Calculated properties

Within r²SCAN ΔSCF on r²SCAN+rVV10 geometries, a Si atom (in Cl5Si2; bonded to 2 Cl and Si, and to O of the surface) of the adsorbed product of the step O-H* + Si2Cl6 → O-Si(SiCl3)Cl2* + HCl (SiCl3 = trichlorosilyl) on GaAs (110) face with all top gallium sites singly occupied by OH and all top arsenic sites singly occupied by hydrogen (0.74 nm⁻² coverage) (remark: not checked against measurements; the surface is metastable, as it has a lower form; the product may have lower forms) is found to have a chemical shift ΔEb of the silicon 2p3/2 binding energy relative to silicon bonded to 3 chlorine atoms and to silicon in Si₂Cl₆ vapour of -1.90 eV, an initial-state Si 2p3/2 binding energy shift with respect to Si bound to 3 Cl and another Si in gaseous Si₂Cl₆ of -0.80 eV and a final-state contribution to the Si 2p3/2 core-level shift relative to Si bonded to 3 Cl and Si in gas-phase Si₂Cl₆ of -1.10 eV.
A Si atom (in SiH3; bonded to 3 H, and to 2 O of the surface) of the adsorbed product of the step O-H* + SiH3(NSi2H6) → O-SiH3* + disilazane on surface-hydroxylated m-HfO₂(-111) (2.3 OH_t and 2.3 OH_br per nm²) (0.76 nm⁻² coverage) was studied in r²SCAN ΔSCF on r²SCAN+rVV10 geometries (remark: not checked against measurements; the product may have lower forms), where its shift in Si 2p3/2 binding energy from that of Si bonded to 3 H and N in SiH₃(NSi₂H₆) vapor equals -0.92 eV, its initial-state part of the Si 2p3/2 binding-energy shift relative to Si bonded to 3 H and N in gas-phase SiH₃(NSi₂H₆) equals 0.48 eV and its ΔBE_final(Si 2p3/2) vs. gas-phase SiH₃(NSi₂H₆), Si with 3 H and N neighbours equals -1.40 eV.
A Si atom (in Cl5Si2; bonded to 3 Cl and Si) of the adsorbed product of the step O-H* + Si2Cl6 → O-Si(SiCl3)Cl2* + HCl (SiCl3 = trichlorosilyl) on amorphous Al2O3 with 7.2 OH per nm² (coverage 0.90 per nm²) was studied in PBEsol ΔSCF on r²SCAN+rVV10 geometries (remark: not checked against measurements; one small patch, and a learned potential made the glass; the surface is metastable, as it has a lower form; the product may have lower forms), where its chemical shift ΔEb of the silicon 2p3/2 binding energy relative to silicon bonded to 3 chlorine atoms and to silicon in Si₂Cl₆ vapour equals -1.27 eV.
Within PBEsol ΔSCF on r²SCAN+rVV10 geometries, a Si atom (in ClH2Si; bonded to 2 H and Cl, and to P of the surface) of reacted SiH2Cl2 (split into ClH2Si (on P) and Cl (on In)) on InP(110) (clean surface) (0.68 nm⁻² coverage) (remark: not checked against measurements; other products may be lower) is found to have a ΔBE(Si 2p3/2) vs. Si bonded to 2 H and 2 Cl in SiH₂Cl₂(g) of -2.38 eV.
Within RPBE ΔSCF on r²SCAN+rVV10 geometries, a Si atom (bonded to C and 3 Cl) of intact adsorbed Si(nPr)Cl3 on bare W(110) (coverage 0.88 per nm²) (remark: not checked against measurements; at best metastable, as a reacted form is lower) is found to have a core-level Si 2p3/2 binding-energy shift (relative to Si bonded to C and 3 Cl in gaseous Si(nPr)Cl3, after adding the adsorbate-free surface's work function) of -1.39 eV.
Within RPBE ΔSCF on r²SCAN+rVV10 geometries, a Si atom (bonded to 2 N and 2 C) of intact adsorbed SiMe2(NMe2)2 on bare Pt(111) slab (0.94 nm⁻² coverage) (remark: not checked against measurements) is found to have a core-level Si 2p3/2 binding-energy shift (relative to Si bonded to 2 N and 2 C in gaseous SiMe2(NMe2)2, after adding the adsorbate-free surface's work function) of 1.25 eV.
A Si atom (in H8NSi3; bonded to 3 H and N; one of 2 alike) of reacted trisilylamine (split into FH8NSi3 (with F from the slab, with no bond to the surface) and H (on Si)) on F-covered Si(100)-p(2×1) with all dimers doubly occupied (one F per dimer Si) (0.85 nm⁻² coverage) was studied in PBEsol ΔSCF on r²SCAN+rVV10 geometries (remark: not checked against measurements; other products may be lower), where its shift in Si 2p3/2 binding energy from that of Si bonded to 3 H and N in SiH₃(NSi₂H₆) vapor equals -0.36 eV.
A Si atom (in Cl5Si2; bonded to 2 Cl and Si, and to O of the surface) of the adsorbed product of the step O-H* + Si2Cl6 → O-Si(SiCl3)Cl2* + HCl (SiCl3 = trichlorosilyl) on hydroxylated rutile SnO₂(110), 4.7 OH_t and 4.7 OH_b per nm² (0.78 nm⁻² coverage) was studied in r²SCAN ΔSCF on r²SCAN+rVV10 geometries (remark: not checked against measurements; the product may have lower forms), where its chemical shift ΔEb of the silicon 2p3/2 binding energy relative to silicon bonded to 3 chlorine atoms and to silicon in Si₂Cl₆ vapour equals -1.75 eV, its initial-state Si 2p3/2 binding energy shift with respect to Si bound to 3 Cl and another Si in gaseous Si₂Cl₆ equals -0.92 eV and its final-state contribution to the Si 2p3/2 core-level shift relative to Si bonded to 3 Cl and Si in gas-phase Si₂Cl₆ equals -0.83 eV.